r2SCAN meta-GGA predicts that Li₂Ag₅F₁₂ (space group P1̄) has a shear modulus of elasticity of 18 GPa and an E of 47 GPa.

r2SCAN meta-GGA gives ScInN (space group Pmmn) a formation energy from the elements of -1.43 eV atom⁻¹.